Simulation summary

| Crystal | Symmetry | System | Method | Remark | Result |
|---|---|---|---|---|---|
| cubic Y2O3 | Ia-3 | Al on Y's site next to interstitial H, charge 0, spin 1/2, on the Y site with 6 O at a mean 2.28 Å, about C1 symmetry, nucleus: O with 4 Y at 2.23 to 2.31 Å and 1 H at 2.49 Å, 2.49 Å from the atom with the most spin | HSE06 | this charge is never the stable one | smallest-magnitude principal value of the ¹⁷O hyperfine tensor -4.49 MHz; ¹⁷O HFC principal value A_ii (second largest in magnitude) -4.59 MHz; largest-magnitude principal value of the ¹⁷O hyperfine tensor -22.0 MHz; core-polarization contribution to the ¹⁷O isotropic hyperfine coupling constant 4.68 MHz |
| monoclinic O2Zr | P21/c, no. 14 | tungsten substituting for zirconium, charge -1, spin 3/2, about C1 symmetry, nucleus: O with 2 Zr at 2.04 to 2.13 Å and 1 W at 2.12 Å, 2.12 Å from the atom with the most spin | HSE06 | - | isotropic ¹⁷O HFCC 2.57 MHz; axial component of the ¹⁷O hyperfine tensor, (A∥ − A_iso)/2 1.20 MHz; ¹⁷O quadrupolar coupling constant C_Q -2.22 MHz; asymmetry parameter of the electric-field-gradient (EFG) tensor 0.35; Voronoi spin population of the atom 0.081 electrons; local s-channel spin population (PAW-sphere projection) -0.001 electrons |
| tetragonal HfO4Si | I41/amd, no. 141 | copper substituting for hafnium, charge -1, spin 1, about C2v symmetry, nucleus: Cu with 6 O at 1.99 to 2.18 Å, part of the defect and with the most spin | PBEsol on HSE06 geometries | transition-metal guests' couplings missed their lab check; the orbital term is left out, and may be large | ⁶³Cu anisotropic hyperfine constant b (A∥ = a + 2b) 12.2 MHz |
| CCCHCHCC/Rh(100) adsorption system | - | - | rev-vdW-DF2 | - | shortest C-Rh distance (adsorbate C, surface Rh) 2.00 Å; d_max(C-C) within the adsorbate 1.45 Å; adsorbate C–H bond length 1.10 Å |
| Hf-site Ru in amorphous Hf41Si11N48 | - | site average | RPBE on r²SCAN geometries | not checked against measurements; a learned potential made the glass; some hops don't start from their lowest state; the electronic state varies in some hops; sites were chosen for an easy hop of the host's atom | difference in vacancy-mediated diffusion activation energy from Hf self-diffusion, taken as barrier difference less vacancy binding energy -0.27 eV |
| clean, distorted cubic TaN(100) surface | - | C atom (bonded to O and Co; one of 2 alike) of intact adsorbed dicobalt hexacarbonyl tert-butylacetylene, at a coverage of 0.65/nm² | r²SCAN ΔSCF on r²SCAN+rVV10 geometries | not checked against measurements; the thin slab distorts; the surface is metastable, as it has a lower form; a lower magnetic state wasn't used; partly dissociated, with a bond stretched by over 18%; the slab is probably too thin, so it may be 0.4 eV off | core-level C 1s binding-energy shift (relative to C bonded to O and Co in gaseous CCTBA, a mean over 6 such atoms, after adding the adsorbate-free surface's work function) -3.74 eV; initial-state part of the C 1s shift (relative to C bonded to O and Co in gaseous CCTBA, a mean over 6 such atoms, after adding the adsorbate-free surface's work function) -1.50 eV; final-state (screening) part of the C 1s shift (relative to C bonded to O and Co in gaseous CCTBA, a mean over 6 such atoms, after adding the adsorbate-free surface's work function) -2.24 eV |
| (111) SrF2 surface | - | reaction SrI2* → Sr vacancy + SrI2(g) at a top Sr atom (originally bonded to 7 F), periodic surface cell, 1.29 nm² in area | r²SCAN+rVV10 | not checked against measurements; a state may be metastable | energy cost of releasing the etch product from the surface into the gas phase 6.30 eV |
| gas-phase ligand-exchange reaction YCl3 + SiH2Cl2 → YHCl2 + SiHCl3 | - | - | transition-state theory with Eckart tunneling on CCSD(T)//ωB97X-D3(BJ) | not checked against measurements; in ωB97M-V at 300 °C it's limited by the products' separation, so only an upper bound; its basis overbinds saddles with such heavy atoms, so the barrier is probably too low | log10 of the high-pressure-limit rate constant (cm³ molecule⁻¹ s⁻¹) at 100 °C -29.0; log10 of the high-pressure-limit rate constant (cm³ molecule⁻¹ s⁻¹) at 200 °C -24.7; log10 of the high-pressure-limit rate constant (cm³ molecule⁻¹ s⁻¹) at 300 °C -21.8; log10 of the high-pressure-limit rate constant (cm³ molecule⁻¹ s⁻¹) at 400 °C -19.8 |